crystal	system	method	remark	¹⁷O NMR quadrupolar coupling parameter C_Q [MHz]
amorphous InGaZnO$_4$ generated with a cooling rate of 3 K/ps	O atom (bonded to 1 In, 1 Ga and 1 Zn; 3.03 Å from the defect) at interstitial H (charge -1; as H on metal; nearest metals Ga at 1.6 Å, Zn at 2.0 Å, Ga at 2.7 Å, Ga at 2.8 Å and Zn at 3.0 Å)	LAK on r²SCAN geometries	such values missed their lab check; a learned potential made the glass; usually not the lowest form at this charge	4.05